First-principles data

MgCdZnS3 (space group P3m1), -3.6% biaxial strain in the (0001) plane, other dimensions held by HSEsol => calculated E_gap 2.83 eV
Mg₄CdO₅ (space group I4/m, No. 87) by rSCAN => calculated E_gap 3.09 eV
Rb₂ZrCl₂Br₄ (space group C2/m, No. 12), uniaxial strain ε = +2% along [010] by DFT-LDA => calculated E_gap 2.79 eV
Sc2InAlN4 (space group R3m), +2.25% biaxial strain in the (0001) plane by DFT (PBEsol) => calculated E_gap 0.93 eV
InAl₄As₃Sb₂ (space group Imm2, No. 44) by HSE06 hybrid DFT => calculated E_gap 1.55 eV
Cu3Au-type MnPt₃, (110)-plane biaxial strain: -1.6% by PBEsol+DMFT => calculated E_gap 0.00 eV
Mg₄SSe₃ (space group Pm-3m, No. 221), under 12 GPa by r2SCAN meta-GGA => calculated E_gap 2.81 eV
Sc2WMo (space group P4mm) by HSE06 hybrid DFT => calculated E_gap 0.00 eV